When a neutral O interstitial in Li2CO3 (P63/mcm) (36-atom cell, from the pure elements) is calculated with GGA-PBEsol, the ΔE_f is 2.65 eV. When the (11-20) facet of rhombohedral GaSe2Y (R-3m) (8.1 Å slab) is calculated with BEEF-vdW, the computed lowest direct bandgap is 1.510 eV. When Sc_{Ca} in tetragonal Ca2MgPd3Sb4 (P-4m2) (substitution level 1/8) is calculated with GGA-PBEsol, the DOS within ~0.4 eV of E_F is 0.341 states/eV per atom. When Al substituting for Si (site 1 of 3) in Y2Ir3Si5 (C2/c) (1 in 20) is calculated with r²SCAN, the DOS within ~0.4 eV of E_F is 0.346 states/eV per atom. We ran RPA@r2SCAN on monoclinic Co2NbSi2Ti (Cm) and found that its alloy formation enthalpy from the R-3m parent compounds NbCoSi and TiCoSi is -1.578 meV per atom. We ran r2SCAN+rVV10 on the (10-10) surface of Rb2LiCrBr6 (P-3m1) (6.3 Å film) and found that its E_vac − E_VBM is 5.98 eV. When Pb substituting for Ge in TiRh4Zn2Ge (P4/mmm) (1 in 4) is calculated with r²SCAN, the substitutional energy is 1.74 eV. When the (11-20) facet of rhombohedral CGeV2 (R3m) (4.4 Å slab) is calculated with r²SCAN, the electron work function is 4.13 eV. We ran r2SCAN+rVV10 on the (10-10) facet of hexagonal Cu3Ga2Mg (P63/mmc) (7.2 Å slab) (remark: doubtful) and found that its DOS within ~0.2 eV of E_F is 0.415 states/eV per atom. When monoclinic MgSe2SiTe2Tl2 (C2) is calculated with HSEsol, the computed band gap is 1.11 eV. When the (101) facet of tetragonal As2SbSn4 (I-42m) (10.5 Å slab) is calculated with HSE06, the DOS within ~0.2 eV of E_F is 0.455 states/eV per atom. When Hf_{Y} in monoclinic yttrium pentaphosphide (P21/m) (substitution level 1/6) is calculated with r²SCAN, the lattice parameter a is 4.924 angstrom, the length of lattice vector b is 9.355 angstrom, the c-axis lattice parameter is 5.309 angstrom, the mean distance between the dopant and its 8 nearest neighbours is 2.836 angstrom and the relative change in volume per atom is -2.612 %.